Calculated properties

Formula	Case	Theory	Remark	Result
GaAs	H-As pair (H_i–As_Ga), q = -1, C3v	RPBE at r2SCAN's lattice	-	bond length H-As (at the defect, 64-site cell, one k-point) 1.603 Å
gaseous Cr(C6H6)(CO)2	name: (benzene)dicarbonylchromium	G0W0@ωB97X-D3(BJ)//ωB97X-D3(BJ)	not checked against measurements; a ground state's spin is unsure	binding energy of occupied level 13 (counted from the highest, with levels of like energy grouped) 15.0 eV; binding energy of occupied level 14 (counted from the highest, with levels of like energy grouped) 15.3 eV; binding energy of occupied level 15 (counted from the highest, with levels of like energy grouped) 15.4 eV; binding energy of occupied level 16 (counted from the highest, with levels of like energy grouped) 16.4 eV; binding energy of occupied level 17 (counted from the highest, with levels of like energy grouped) 18.0 eV; binding energy of occupied level 18 (counted from the highest, with levels of like energy grouped) 18.1 eV